At the HLE17 level, Mg2ZnO3 [I4/mmm, tetragonal] shows a theoretical band gap of 3.74 eV.